DFT results

* BaHfSe<sub>3</sub> [Cmcm, No. 63], (001) surface plane, 13.0 Å slab: GGA-PBEsol surface energy per unit area 0.41 J/m^2
* HfVSn<sub>2</sub>O<sub>8</sub> [Immm, No. 71]: SevenNet-0 (machine-learned potential) V/N 12.1 A^3/atom
* CoVS<sub>3</sub> [P2<sub>1</sub>/m, No. 11], (100) surface plane, 5.8 Å slab: r²SCAN avg. NN distance r<sub>NN</sub> 2.212 Å, geometric slab thickness excluding atomic radii 5.505 Å, shortest interatomic distance 2.117 Å
* Sb4STe5, neutral Te vacancy (site 5 of 5) in a sheet, 20-atom cell, from the pure elements: r²SCAN energy of formation 1.32 eV
* BaSrCrO<sub>4</sub> [P2<sub>1</sub>/m, No. 11], (010) surface plane, 5.8 Å slab: r²SCAN total magnetic moment per atom 0.29 Bohr magnetons per atom
* SrAuP [P2<sub>1</sub>3, No. 198], (110) surface plane, 9.3 Å slab: HSE avg. NN distance r<sub>NN</sub> 2.596 Å, geometric slab thickness excluding atomic radii 8.001 Å, shortest interatomic distance 2.328 Å
* AuCu<sub>3</sub>Zn<sub>4</sub> [P4/mmm, No. 123]: WC density of electronic states g(E) within roughly 0.4 eV on either side of the Fermi level 0.245 states/eV per atom
* Pt<sub>2</sub>Te<sub>3</sub> [R-3m, No. 166], Pt-site Pd (next to 6 Te), 1 in every 16 substituted: GGA-PBEsol energy of substitution 0.21 eV
* Zr<sub>2</sub>TiSnS<sub>8</sub> [P2/m, No. 10], S-site N (site 2 of 4), 1 in every 16 substituted: DFT-LDA energy of substitution 1.32 eV
* Rb<sub>4</sub>KF<sub>5</sub> [I4/m, No. 87], (100) surface plane, 8.8 Å slab: GGA-PBEsol surface energy per unit area 0.25 J/m^2
* TaW<sub>3</sub>GeSi<sub>7</sub> [P4mm, No. 99]: r²SCAN density of electronic states g(E) within roughly 0.4 eV on either side of the Fermi level 0.221 states/eV per atom
* IrPd<sub>3</sub>Ni<sub>4</sub>Si<sub>8</sub> [Cm, No. 8], neutral C interstitial, supercell of 32 atoms: r²SCAN maximum atomic displacement in the host lattice 0.259 Å
* SrCu<sub>2</sub>B<sub>2</sub>O<sub>6</sub> [I4/mcm, No. 140]: HSE (remark: not the ground state) calculated E<sub>LUMO</sub> − E<sub>HOMO</sub> 3.357 eV, max. atomic spin moment m<sub>s</sub> 0.735 Bohr magnetons
* CuCdAlS<sub>3</sub> [Cm, No. 8], neutral Cd antisite on the Al site, 36-atom cell, chemical potentials of the pure elements: r²SCAN (remark: doubtful: it includes the strain energy of another functional's geometry) energy of formation 1.96 eV
* Zr<sub>2</sub>PdSi<sub>2</sub> [Immm, No. 71], neutral Pd antisite on the Si site, 35-atom cell, chemical potentials of the pure elements: DFT-LDA (remark: doubtful: it includes the strain energy of another functional's geometry) energy of formation 1.18 eV
* InAl<sub>5</sub>As<sub>6</sub> [P-4m2, No. 115], As-site C (site 2 of 3), 1 in every 12 substituted: BLYP (remark: doubtful) total magnetic moment per cell 0.000 Bohr magnetons, max. atomic spin moment m<sub>s</sub> 0.000 Bohr magnetons